Calculated properties

| compound | symmetry | case | method | remark | result |
|---|---|---|---|---|---|
| thorium titanium oxide (ThTi2O6) | C2/m, monoclinic | - | r2SCAN | - | highest phonon frequency 815 cm-1; highest longitudinal phonon frequency at gamma 815 cm-1; mean phonon frequency 360 cm-1; Debye temperature of the mean phonon frequency 691 K; widest phonon gap 0 cm-1; zero point energy 67.0 meV/atom |
| beta-Cu3V2O8 | - | at 300 K | r2SCAN | - | median speed (heat carriers along the worst direction) 1.5 km/s; median lifetime (heat carriers along the worst direction) 11 ps |
| cubic perovskite CsMgF3 | - | - | r2SCAN | - | mean phonon frequency (Cs) 101 cm-1; mean phonon frequency (Mg) 277 cm-1; mean phonon frequency (F) 251 cm-1 |
| Cs2KIrO6 | Fm-3m | - | r2SCAN | without LO-TO splitting | highest zone-center phonon frequency 790 cm⁻¹ |